With r2SCAN on HSE06 geometries, we obtain for a defect pair of a N-for-O substitution and a N-for-O substitution in monoclinic O₂Zr (charge +3, spin 1/2, on the O site with 3 Zr at a mean 2.09 Å and the O site with 3 Zr at a mean 2.09 Å, about C1 symmetry, nucleus: Zr with 6 O at 2.04 to 2.26 Å and 1 N at 2.49 Å, 2.49 Å from the atom with the most spin) a quadrupole coupling eQVzz/h of ⁹¹Zr of -52.3 MHz and a net spin on the atom (in its Voronoi cell) of 0.022 electrons. With DD-PBE0 on HSE06 geometries, we obtain for a defect pair of a Mg-for-Hf substitution and a Ta-for-Hf substitution in ordered Hf₀.₅Zr₀.₅O₂ [Pc] (polar orthorhombic phase, Hf and Zr in alternate (001) planes, charge 0, spin 1/2, about C1 symmetry, nucleus: Zr with 7 O at 2.02 to 2.28 Å, 2.28 Å from the atom with the most spin) a quadrupole coupling eQVzz/h of ⁹¹Zr of -35.3 MHz and a net spin on the atom (in its Voronoi cell) of -0.010 electrons.